Relaxed structures from a DFT study of O on C's site at the Lomer edge dislocation in C (Fd-3m)

They can include metastable forms and reference structures, such as a clean host or a free molecule. Learned potentials proposed many of the starting structures, and made any amorphous part.

The defect in the dipole's cell (C559O, charge +1, net moment 1 μB), relaxed in r2SCAN:
560
Lattice="12.608 -12.6352 -1.2587 12.6073 12.6352 1.2585 0 0 10.0687" pbc="T T T"
C 12.606 -11.272 -0.001
C 13.98 -10.378 -0.001
C 11.469 -10.334 -0.001
C 12.909 -7.663 -0.001
C 15.447 -7.687 -0.001
C 7.973 -7.569 0
C 10.436 -7.629 -0.001
C 11.688 -6.755 -0.001
C 14.192 -6.768 -0.001
C 16.754 -6.782 -0.002
C 6.721 -6.735 -0.001
C 9.223 -6.74 -0.001
C 5.481 -4.229 -0.001
C 7.963 -4.23 -0.001
C 10.4 -4.13 -0.001
C 12.872 -4.061 0.002
C 15.42 -4.028 0.001
C 18.03 -3.981 -0.004
C 20.654 -3.986 -0.008
C 6.722 -3.432 -0.001
C 4.31 -3.302 -0.001
C 9.135 -3.302 -0.001
C 11.56 -3.186 -0.001
C 14.074 -3.136 0.002
C 16.66 -3.088 0
C 22.017 -3.092 -0.003
C 19.356 -3.027 -0.013
C 5.921 -0.847 -0.001
C 7.52 -0.847 -0.001
C 0.981 -0.471 -0.001
C 3.494 -0.544 -0.001
C 9.946 -0.544 -0.002
C 12.458 -0.467 -0.002
C 14.994 -0.414 -0.001
C 23.662 -0.423 -0.002
C 17.645 -0.331 0.013
C 21.056 -0.314 -0.002
C 19.37 -2.122 1.233
C 17.876 -1.251 1.249
C 15.848 1.525 1.203
C 14.544 2.337 1.243
C 12.466 -12.159 1.257
C 14.065 -9.484 1.257
C 11.559 -9.441 1.257
C 12.867 -8.561 1.257
C 15.413 -8.6 1.257
C 10.4 -8.499 1.257
C 6.721 -5.899 1.257
C 9.223 -5.893 1.257
C 11.689 -5.871 1.258
C 14.193 -5.859 1.258
C 16.757 -5.854 1.257
C 19.335 -5.854 1.256
C 5.469 -5.064 1.257
C 7.976 -5.065 1.257
C 10.437 -5 1.258
C 12.912 -4.961 1.258
C 15.451 -4.943 1.258
C 18.042 -4.912 1.256
C 6.722 -2.623 1.257
C 4.376 -2.436 1.257
C 9.067 -2.436 1.257
C 11.468 -2.294 1.257
C 13.989 -2.234 1.267
C 16.622 -2.188 1.265
C 22.084 -2.187 1.256
C 5.636 -1.674 1.257
C 7.807 -1.674 1.257
C 3.314 -1.432 1.257
C 10.128 -1.43 1.257
C 12.601 -1.35 1.258
C 15.162 -1.273 1.264
C 23.522 -1.308 1.257
C 20.891 -1.198 1.253
C 5.166 1.189 1.257
C 8.271 1.19 1.257
C 2.532 1.312 1.257
C 10.9 1.316 1.256
C 13.422 1.377 1.251
C 22.738 1.436 1.257
C 18.232 1.643 1.263
C 20.418 1.679 1.256
C 6.72 2.074 1.257
C 3.974 2.186 1.257
C 9.463 2.187 1.257
C 12.058 2.264 1.256
C 16.975 2.434 1.269
C 21.677 2.443 1.255
C 19.318 2.615 1.261
C 5.428 4.904 1.257
C 8.017 4.903 1.257
C 10.603 4.95 1.257
C 13.136 4.979 1.256
C 15.613 5.011 1.256
C 18.073 5.068 1.258
C 6.724 5.844 1.257
C 9.3 5.852 1.256
C 11.858 5.87 1.257
C 14.362 5.883 1.257
C 16.827 5.898 1.257
C 15.653 8.506 1.257
C 10.643 8.602 1.256
C 13.187 8.568 1.257
C 14.494 9.447 1.257
C 11.99 9.489 1.257
C 12.606 -11.272 2.516
C 13.98 -10.378 2.516
C 11.469 -10.334 2.516
C 12.909 -7.664 2.516
C 15.447 -7.687 2.516
C 7.973 -7.569 2.515
C 10.436 -7.629 2.516
C 11.688 -6.755 2.516
C 14.192 -6.768 2.516
C 16.755 -6.783 2.516
C 6.721 -6.735 2.515
C 9.223 -6.74 2.516
C 5.481 -4.229 2.516
C 7.963 -4.23 2.516
C 10.4 -4.129 2.516
C 12.871 -4.062 2.516
C 15.421 -4.029 2.516
C 18.032 -3.984 2.516
C 20.653 -3.984 2.516
C 6.722 -3.432 2.516
C 4.31 -3.302 2.516
C 9.135 -3.302 2.516
C 11.56 -3.186 2.516
C 14.073 -3.137 2.516
C 16.666 -3.093 2.516
C 22.017 -3.091 2.516
C 19.354 -3.026 2.516
C 5.921 -0.847 2.516
C 7.519 -0.847 2.516
C 0.981 -0.471 2.516
C 3.494 -0.544 2.516
C 9.942 -0.543 2.516
C 12.442 -0.463 2.516
C 17.975 -0.518 2.516
C 14.936 -0.381 2.516
C 23.663 -0.424 2.516
C 21.056 -0.315 2.516
C 4.998 0.312 2.516
C 8.44 0.313 2.516
C 2.392 0.427 2.516
C 11.04 0.432 2.516
C 13.553 0.491 2.516
C 22.561 0.547 2.516
O 15.907 0.717 2.516
C 18.555 0.805 2.516
C 20.156 0.863 2.516
C 6.72 2.998 2.516
C 4.041 3.09 2.516
C 9.398 3.091 2.516
C 11.976 3.159 2.516
C 14.473 3.219 2.516
C 16.908 3.311 2.516
C 21.742 3.307 2.516
C 19.322 3.428 2.516
C 5.409 3.97 2.516
C 8.033 3.971 2.516
C 10.634 4.038 2.516
C 13.172 4.086 2.516
C 15.645 4.144 2.516
C 18.085 4.232 2.516
C 20.567 4.229 2.516
C 16.828 6.745 2.516
C 9.302 6.779 2.515
C 11.861 6.776 2.516
C 14.364 6.765 2.516
C 15.616 7.636 2.516
C 8.025 7.721 2.514
C 10.608 7.69 2.516
C 13.143 7.672 2.516
C 14.584 10.34 2.516
C 12.075 10.383 2.516
C 13.448 11.277 2.516
C 12.466 -12.159 3.775
C 14.065 -9.484 3.774
C 11.559 -9.441 3.775
C 12.867 -8.561 3.774
C 15.413 -8.6 3.774
C 10.4 -8.499 3.775
C 6.721 -5.899 3.774
C 9.223 -5.893 3.774
C 11.689 -5.871 3.774
C 14.193 -5.859 3.774
C 16.757 -5.854 3.775
C 19.335 -5.854 3.775
C 5.469 -5.065 3.775
C 7.975 -5.066 3.774
C 10.437 -5 3.774
C 12.912 -4.961 3.774
C 15.451 -4.943 3.774
C 18.042 -4.912 3.775
C 6.722 -2.624 3.775
C 4.376 -2.436 3.775
C 9.067 -2.436 3.775
C 11.468 -2.294 3.774
C 13.989 -2.234 3.765
C 16.622 -2.188 3.766
C 22.084 -2.187 3.775
C 19.37 -2.122 3.799
C 5.636 -1.674 3.775
C 7.807 -1.674 3.775
C 3.314 -1.432 3.775
C 10.128 -1.43 3.775
C 12.601 -1.35 3.774
C 15.162 -1.273 3.768
C 17.876 -1.251 3.782
C 23.522 -1.308 3.775
C 20.891 -1.197 3.779
C 5.166 1.189 3.775
C 8.271 1.19 3.775
C 2.532 1.311 3.775
C 10.9 1.316 3.776
C 13.421 1.377 3.781
C 22.738 1.436 3.775
C 15.848 1.525 3.829
C 18.232 1.643 3.769
C 20.418 1.679 3.775
C 6.72 2.074 3.775
C 3.974 2.186 3.775
C 9.463 2.187 3.775
C 12.057 2.264 3.776
C 14.544 2.337 3.788
C 16.975 2.434 3.762
C 21.677 2.443 3.776
C 19.318 2.615 3.77
C 5.428 4.903 3.775
C 8.017 4.903 3.775
C 10.603 4.95 3.775
C 13.136 4.979 3.776
C 15.613 5.011 3.776
C 18.073 5.068 3.774
C 6.724 5.843 3.775
C 9.3 5.852 3.775
C 11.858 5.87 3.775
C 14.362 5.883 3.775
C 16.827 5.898 3.775
C 15.653 8.506 3.775
C 10.643 8.602 3.775
C 13.186 8.568 3.775
C 14.494 9.447 3.775
C 11.99 9.489 3.775
C 12.606 -11.272 5.033
C 13.98 -10.378 5.033
C 11.47 -10.334 5.033
C 12.909 -7.663 5.033
C 15.447 -7.687 5.033
C 7.973 -7.569 5.032
C 10.437 -7.629 5.033
C 11.688 -6.755 5.033
C 14.192 -6.768 5.033
C 16.754 -6.782 5.033
C 6.721 -6.735 5.032
C 9.223 -6.74 5.032
C 5.481 -4.229 5.033
C 7.963 -4.23 5.033
C 10.4 -4.13 5.033
C 12.872 -4.061 5.029
C 15.42 -4.028 5.031
C 18.029 -3.981 5.035
C 20.654 -3.986 5.04
C 6.722 -3.432 5.033
C 4.31 -3.302 5.033
C 9.135 -3.303 5.033
C 11.56 -3.186 5.032
C 14.074 -3.136 5.029
C 16.66 -3.088 5.031
C 22.017 -3.092 5.035
C 19.356 -3.027 5.044
C 5.921 -0.847 5.033
C 7.52 -0.847 5.033
C 0.981 -0.471 5.033
C 3.494 -0.544 5.033
C 9.946 -0.544 5.034
C 12.458 -0.467 5.034
C 14.994 -0.414 5.032
C 23.662 -0.423 5.033
C 17.645 -0.331 5.019
C 21.056 -0.314 5.034
C 4.998 0.313 5.033
C 8.441 0.313 5.033
C 2.392 0.427 5.033
C 11.045 0.43 5.034
C 13.575 0.485 5.035
C 22.56 0.548 5.033
C 16.089 0.554 5.015
C 18.535 0.842 5.034
C 20.134 0.848 5.032
C 6.721 2.998 5.033
C 4.041 3.09 5.033
C 9.398 3.091 5.034
C 11.978 3.158 5.036
C 14.473 3.216 5.045
C 16.911 3.307 5.036
C 21.743 3.307 5.033
C 19.324 3.428 5.03
C 5.409 3.97 5.033
C 8.033 3.971 5.034
C 10.634 4.038 5.034
C 13.173 4.085 5.038
C 15.646 4.141 5.034
C 18.086 4.23 5.03
C 20.567 4.229 5.031
C 16.828 6.745 5.033
C 9.302 6.779 5.034
C 11.861 6.776 5.034
C 14.365 6.765 5.034
C 15.616 7.636 5.033
C 8.025 7.721 5.035
C 10.608 7.69 5.034
C 13.143 7.672 5.033
C 14.584 10.34 5.033
C 12.075 10.383 5.033
C 13.448 11.277 5.033
C 12.466 -12.159 6.292
C 14.065 -9.483 6.292
C 11.559 -9.441 6.292
C 12.868 -8.56 6.292
C 15.413 -8.6 6.292
C 10.4 -8.499 6.292
C 6.721 -5.9 6.292
C 9.223 -5.893 6.292
C 11.689 -5.87 6.291
C 14.193 -5.858 6.291
C 16.755 -5.853 6.292
C 19.334 -5.853 6.293
C 5.469 -5.065 6.292
C 7.975 -5.066 6.292
C 10.437 -5 6.291
C 12.913 -4.96 6.29
C 15.45 -4.942 6.291
C 18.039 -4.91 6.293
C 6.722 -2.624 6.292
C 4.376 -2.436 6.292
C 9.068 -2.437 6.292
C 11.468 -2.294 6.292
C 13.983 -2.247 6.29
C 16.591 -2.184 6.289
C 22.082 -2.186 6.292
C 19.347 -2.087 6.294
C 5.636 -1.674 6.292
C 7.807 -1.674 6.292
C 3.314 -1.432 6.292
C 10.129 -1.431 6.292
C 12.604 -1.355 6.292
C 15.144 -1.303 6.29
C 23.522 -1.308 6.292
C 17.783 -1.194 6.29
C 20.889 -1.192 6.293
C 5.166 1.189 6.292
C 8.273 1.19 6.292
C 2.533 1.312 6.292
C 10.906 1.314 6.293
C 13.439 1.369 6.294
C 15.915 1.446 6.29
C 22.739 1.436 6.292
C 18.242 1.672 6.291
C 20.416 1.676 6.291
C 6.72 2.074 6.292
C 3.974 2.186 6.292
C 9.465 2.187 6.292
C 12.065 2.261 6.293
C 14.573 2.31 6.294
C 16.983 2.44 6.291
C 21.677 2.44 6.292
C 19.328 2.623 6.291
C 5.428 4.904 6.292
C 8.017 4.903 6.292
C 10.604 4.949 6.293
C 13.137 4.978 6.294
C 15.615 5.009 6.293
C 18.074 5.067 6.291
C 6.724 5.844 6.293
C 9.3 5.852 6.293
C 11.859 5.87 6.293
C 14.363 5.882 6.292
C 16.828 5.897 6.292
C 15.653 8.506 6.292
C 10.643 8.602 6.292
C 13.187 8.568 6.292
C 14.494 9.447 6.292
C 11.99 9.489 6.292
C 12.606 -11.272 7.55
C 13.98 -10.378 7.55
C 11.47 -10.334 7.55
C 12.91 -7.663 7.55
C 15.447 -7.687 7.55
C 7.973 -7.569 7.551
C 10.437 -7.629 7.55
C 11.689 -6.754 7.55
C 14.192 -6.767 7.55
C 16.754 -6.782 7.55
C 6.721 -6.735 7.551
C 9.223 -6.74 7.551
C 5.481 -4.229 7.55
C 7.963 -4.23 7.55
C 10.4 -4.13 7.55
C 12.87 -4.065 7.55
C 15.417 -4.03 7.55
C 18.024 -3.974 7.55
C 20.65 -3.978 7.55
C 6.722 -3.432 7.55
C 4.31 -3.302 7.55
C 9.135 -3.303 7.55
C 11.56 -3.187 7.55
C 14.069 -3.143 7.55
C 16.655 -3.088 7.55
C 22.015 -3.09 7.55
C 19.34 -3.006 7.55
C 5.922 -0.847 7.55
C 7.521 -0.847 7.55
C 0.981 -0.471 7.55
C 3.494 -0.544 7.55
C 9.947 -0.544 7.55
C 12.462 -0.469 7.55
C 14.999 -0.42 7.55
C 23.662 -0.423 7.55
C 17.613 -0.314 7.55
C 21.055 -0.313 7.55
C 4.998 0.313 7.55
C 8.442 0.313 7.55
C 2.392 0.427 7.55
C 11.048 0.429 7.55
C 13.583 0.48 7.55
C 16.1 0.548 7.55
C 22.56 0.548 7.55
C 18.531 0.847 7.55
C 20.131 0.848 7.55
C 6.721 2.998 7.55
C 4.041 3.09 7.55
C 9.399 3.09 7.55
C 11.982 3.155 7.55
C 14.487 3.2 7.55
C 16.915 3.308 7.55
C 21.743 3.306 7.55
C 19.328 3.433 7.55
C 5.409 3.97 7.55
C 8.033 3.97 7.55
C 10.636 4.036 7.55
C 13.179 4.079 7.55
C 15.65 4.137 7.55
C 18.088 4.232 7.55
C 20.569 4.231 7.55
C 16.829 6.744 7.55
C 9.302 6.779 7.552
C 11.861 6.777 7.55
C 14.365 6.764 7.55
C 15.616 7.636 7.55
C 8.025 7.721 7.553
C 10.608 7.69 7.551
C 13.144 7.672 7.55
C 14.584 10.34 7.55
C 12.075 10.384 7.55
C 13.447 11.277 7.55
C 12.466 -12.159 8.809
C 14.065 -9.483 8.809
C 11.559 -9.441 8.809
C 12.867 -8.56 8.809
C 15.412 -8.6 8.809
C 10.4 -8.499 8.808
C 6.721 -5.899 8.809
C 9.223 -5.893 8.809
C 11.689 -5.87 8.81
C 14.193 -5.858 8.809
C 16.755 -5.853 8.808
C 19.334 -5.853 8.807
C 5.469 -5.065 8.809
C 7.975 -5.066 8.809
C 10.437 -5 8.809
C 12.913 -4.96 8.81
C 15.45 -4.942 8.809
C 18.039 -4.91 8.808
C 6.722 -2.624 8.809
C 4.376 -2.436 8.809
C 9.068 -2.437 8.809
C 11.468 -2.294 8.809
C 13.983 -2.247 8.81
C 16.591 -2.184 8.811
C 22.082 -2.186 8.808
C 19.347 -2.087 8.806
C 5.636 -1.674 8.809
C 7.807 -1.674 8.809
C 3.314 -1.432 8.809
C 10.129 -1.431 8.809
C 12.604 -1.355 8.809
C 15.144 -1.303 8.81
C 23.522 -1.308 8.809
C 17.783 -1.194 8.81
C 20.889 -1.192 8.808
C 5.166 1.189 8.809
C 8.273 1.19 8.809
C 2.533 1.312 8.809
C 10.906 1.314 8.808
C 13.439 1.369 8.806
C 15.915 1.446 8.81
C 22.739 1.436 8.809
C 18.242 1.672 8.809
C 20.416 1.676 8.809
C 6.72 2.074 8.809
C 3.974 2.186 8.809
C 9.465 2.186 8.808
C 12.065 2.261 8.808
C 14.573 2.31 8.806
C 16.983 2.44 8.809
C 21.677 2.44 8.809
C 19.328 2.623 8.81
C 5.427 4.904 8.809
C 8.017 4.903 8.809
C 10.604 4.949 8.808
C 13.137 4.978 8.806
C 15.615 5.009 8.807
C 18.074 5.067 8.809
C 6.723 5.844 8.809
C 9.301 5.851 8.809
C 11.859 5.869 8.808
C 14.363 5.882 8.808
C 16.828 5.897 8.809
C 15.653 8.506 8.809
C 10.642 8.603 8.809
C 13.186 8.568 8.809
C 14.494 9.447 8.809
C 11.989 9.489 8.809
C 4.998 0.313 10.067
C 8.441 0.313 10.067
C 2.392 0.427 10.067
C 11.045 0.43 10.066
C 13.575 0.485 10.065
C 22.56 0.548 10.067
C 16.089 0.554 10.085
C 18.535 0.842 10.066
C 20.134 0.848 10.068
C 6.721 2.998 10.067
C 4.041 3.09 10.067
C 9.398 3.091 10.067
C 11.978 3.157 10.065
C 14.473 3.216 10.055
C 16.911 3.307 10.064
C 21.743 3.307 10.067
C 19.324 3.428 10.07
C 5.409 3.97 10.067
C 8.033 3.97 10.067
C 10.635 4.037 10.066
C 13.173 4.085 10.063
C 15.646 4.141 10.066
C 18.086 4.23 10.07
C 20.567 4.229 10.069
C 16.828 6.745 10.067
C 9.302 6.779 10.066
C 11.861 6.776 10.067
C 14.365 6.765 10.067
C 15.616 7.636 10.067
C 8.025 7.721 10.065
C 10.608 7.69 10.067
C 13.143 7.672 10.067
C 14.584 10.34 10.067
C 12.075 10.383 10.067
C 13.447 11.277 10.067
